Ca+Ta co-substituted HfO2 with the tetragonal P42/nmc structure (cation-site fractions: 6.25% Ca, 12.5% Ta), stress-free, one quasi-random Hf26Ta4Ca2O64 cell
functional: r2SCAN
remark: the same calculation in r2SCAN+rVV10 missed its lab check; the tetragonal cell is distorted, and is tetragonal only on average
average low-frequency dielectric constant at constant strain: 43.0
smallest principal static relative permittivity, strain-clamped: 17.8
intermediate principal value of the clamped static dielectric tensor: 39.5
largest principal static relative permittivity ε^S: 71.6

Si-Ti co-doped m-HfO2 (P21/c), 6.25 cat% Si and 6.25 cat% Ti, stress-free, one quasi-random Hf28Si2Ti2O64 cell
functional: HSE06
remark: the monoclinic phase is strongly distorted; a more distorted form of the stress-free monoclinic phase is lower
average low-frequency dielectric constant at constant strain: 18.6
smallest principal static relative permittivity, strain-clamped: 15.6
intermediate principal value of the clamped static dielectric tensor: 19.1
largest principal static relative permittivity ε^S: 21.1

Hf0.25Zr0.75O2 in the tetragonal P42/nmc structure with Sr replacing 6.25% of the cations, charge-balanced by vacancies on 3.12% of the O sites, stress-free, one quasi-random Zr23Hf7Sr2O62 cell
functional: PBEsol
remark: the same calculation in r2SCAN+rVV10 missed its lab check; the tetragonal cell is distorted, and is tetragonal only on average; nearer to cubic than to tetragonal
average low-frequency dielectric constant at constant strain: 34.2
smallest principal static relative permittivity, strain-clamped: 28.6
intermediate principal value of the clamped static dielectric tensor: 31.5
largest principal static relative permittivity ε^S: 42.6

Hf0.5Zr0.5O2 in the tetragonal P42/nmc phase with Se at an anion-site fraction of 1.56%, stress-free, one quasi-random Hf16Zr16O63Se cell
functional: r2SCAN+rVV10
remark: this method missed its lab check; the tetragonal cell is distorted, and is tetragonal only on average
average low-frequency dielectric constant at constant strain: 63.7
smallest principal static relative permittivity, strain-clamped: 18.9
intermediate principal value of the clamped static dielectric tensor: 60.6
largest principal static relative permittivity ε^S: 111.4

Hf0.25Zr0.75O2 with the monoclinic P21/c structure, Gd acceptors on 6.25% of the cation sublattice, O-site vacancies (1.56%) providing charge compensation, stress-free, one quasi-random Zr23Hf7Gd2O63 cell
functional: HSE06
average low-frequency dielectric constant at constant strain: 18.6
smallest principal static relative permittivity, strain-clamped: 16.1
intermediate principal value of the clamped static dielectric tensor: 19.1
largest principal static relative permittivity ε^S: 20.7

monoclinic (P21/c) HfO2 with La on 9.38% of the cation sites and V on 9.38% of the cation sites, stress-free, one quasi-random Hf26La3V3O64 cell
functional: LDA
average low-frequency dielectric constant at constant strain: 23.9
smallest principal static relative permittivity, strain-clamped: 19.6
intermediate principal value of the clamped static dielectric tensor: 25.2
largest principal static relative permittivity ε^S: 26.8

m-phase (P21/c) ZrO2 containing 6.25 at.% Al on a cation basis and compensating V_O on 1.56% of the O sites, with Al successively filling adjacent cation planes parallel to (001) of the polar phase, stress-free, Zr30Al2O63 cell
functional: HSE06
average low-frequency dielectric constant at constant strain: 18.7
smallest principal static relative permittivity, strain-clamped: 16.3
intermediate principal value of the clamped static dielectric tensor: 18.9
largest principal static relative permittivity ε^S: 20.9

monoclinic (P21/c) Hf0.5Zr0.5O2 with Ga on 6.25% of the cation sites and P on 6.25% of the cation sites, stress-free, one quasi-random Hf14Zr14Ga2P2O64 cell
functional: HSE06
average low-frequency dielectric constant at constant strain: 19.7
smallest principal static relative permittivity, strain-clamped: 16.0
intermediate principal value of the clamped static dielectric tensor: 20.2
largest principal static relative permittivity ε^S: 22.7

rutile TiO2 with 2 La for Ti and 1 W for Ti in 16 formula units, lowest arrangement found, stress-free, space group P1, the ideal rutile cell's axes a ≤ b, single domain at 0 K and fixed strain
functional: PBEsol
remark: the same calculation in r2SCAN+rVV10 missed its lab check; the rutile cell is partly reconstructed; the rutile cell can't hold a distortion that may lower it; the cell is polar, so this may be a frozen ferroelectric's response; undoped rutile TiO2 comes out much too soft
average total (electronic + ionic) dielectric constant: 55.3
εa(0): 57.3
static εr along b: 52.6
total (ionic + electronic) dielectric constant in the c direction: 56.2

Si-substituted Pca2₁ Hf0.25Zr0.75O2, 6.25% of cation sites, stress-free, one quasi-random Zr23Hf7Si2O64 cell
functional: PBEsol
remark: a more distorted form of the stress-free polar phase is lower
average low-frequency dielectric constant at constant strain: 28.7
static dielectric constant for E ∥ a (long axis), clamped cell: 21.1
clamped static relative permittivity along b: 31.6
εc at fixed strain (static, polar axis): 33.3

P42/nmc tetragonal Hf0.75Zr0.25O2 containing 6.25% titanium on the metal sites, stress-free, one quasi-random Hf23Zr7Ti2O64 cell
functional: PBEsol
remark: the same calculation in r2SCAN+rVV10 missed its lab check; the tetragonal cell is distorted, and is tetragonal only on average; the cell is held, and may deform if free; linear only in small fields
average low-frequency dielectric constant at constant strain: 52.5
smallest principal static relative permittivity, strain-clamped: 20.4
intermediate principal value of the clamped static dielectric tensor: 55.4
largest principal static relative permittivity ε^S: 81.9

Zr-alloyed PbTiO3 perovskite with 2 Zr on the Ti sublattice per 8 formula units, one quasi-random cell, stress-free, space group P4mm, pseudocubic axes a ≤ b ≤ c, single domain at 0 K and fixed strain
functional: PBEsol
remark: the same calculation in r2SCAN+rVV10 missed its lab check; functionals give different forms of the perovskite cell; the cell is polar, so this may be a frozen ferroelectric's response
average total (electronic + ionic) dielectric constant: 87.1
εa(0): 120
static εr along b: 120
total (ionic + electronic) dielectric constant in the c direction: 22.3